{"formula": "Ba4Nb3O10", "sg": "I4/mmm", "case": "double counting: following, kelvin: 600", "xc": "r2SCAN+DMFT at 600 K, paramagnetic", "energy gap from paramagnetic DMFT [eV]": 0.0}
{"formula": "brezinaite (Cr3S4)", "sg": "C2/m", "case": "double counting: fixed, kelvin: 600", "xc": "r2SCAN+DMFT at 600 K with a fixed double counting, paramagnetic", "energy gap from paramagnetic DMFT [eV]": 0.0, "max. local √⟨m_z²⟩ (DMFT) [Bohr magnetons]": 3.64}
{"formula": "MnFeSi2", "sg": "P21", "case": "double counting: fixed, kelvin: 600", "xc": "r2SCAN+DMFT at 600 K with a fixed double counting, paramagnetic", "energy gap from paramagnetic DMFT [eV]": 0.0}
{"formula": "Ta2MnFe3", "sg": "P63/mmc", "case": "double counting: fixed, kelvin: 600", "xc": "r2SCAN+DMFT at 600 K with a fixed double counting, paramagnetic", "energy gap from paramagnetic DMFT [eV]": 0.0}
{"formula": "L10 NiPt", "case": "double counting: fixed, kelvin: 600", "xc": "r2SCAN+DMFT at 600 K with a fixed double counting, paramagnetic", "energy gap from paramagnetic DMFT [eV]": 0.0, "largest dynamically screened local magnetic moment along a single axis in the paramagnetic phase (DMFT) [Bohr magnetons]": 0.28, "measured": "Pt0.5Ni0.5 (alloy, disordered fcc, Fm-3m): band gap 0 eV (a metal, no gap)"}
{"formula": "Hg2NiTeO6", "sg": "R-3", "case": "double counting: following, kelvin: 600", "xc": "r2SCAN+DMFT at 600 K, paramagnetic", "energy gap from paramagnetic DMFT [eV]": 2.1, "largest dynamically screened local magnetic moment along a single axis in the paramagnetic phase (DMFT) [Bohr magnetons]": 1.86, "max. local √⟨m_z²⟩ (DMFT) [Bohr magnetons]": 1.90}
{"formula": "Ti2Mn4Al3", "sg": "P-3m1", "case": "double counting: fixed, kelvin: 600", "xc": "r2SCAN+DMFT at 600 K with a fixed double counting, paramagnetic", "energy gap from paramagnetic DMFT [eV]": 0.0, "max. local √⟨m_z²⟩ (DMFT) [Bohr magnetons]": 2.34}
{"formula": "Ti2NbO6", "sg": "P-31m", "case": "double counting: following, kelvin: 600", "xc": "r2SCAN+DMFT at 600 K, paramagnetic", "energy gap from paramagnetic DMFT [eV]": 0.0, "max. local √⟨m_z²⟩ (DMFT) [Bohr magnetons]": 1.36}